We ran LDA on r²SCAN+rVV10 geometries on an unsupported (111) nanosheet comprising 5 cationic layers of m-HfO2 (P21/c) (HCl uptake: 3 per 49 Å² per face) (remark: not checked against measurements) and found that its surface energy (mean of both faces, relative to the crystal and free HCl at 0 K) is -0.1 J/m² and its energy relative to the bulk monoclinic (P21/c) phase and free HCl at 0 K is -45.2 meV per cation. We ran HSE06 hybrid DFT on a complex of added Cl and an As dangling bond (back bonds to two Ga and one In) in the vicinity of the Al2O3–In0.5Ga0.5As(110) interface (depth 0.6 Å in In0.5Ga0.5As from interface 1, upper In0.5Ga0.5As(110)/Al2O3 interface) (remark: one site in one model; the glass itself may hold the carrier; a lower structure may be missing; the passivant doesn't stay bonded at the defect; the defect moves or rebonds away from this site; its depth differs with its charge; this method missed its lab check) and found that its transition level above valence band of In0.5Ga0.5As (0/-1) is 0.26 eV and its transition level above valence band of In0.5Ga0.5As (-1/-2) is 0.26 eV.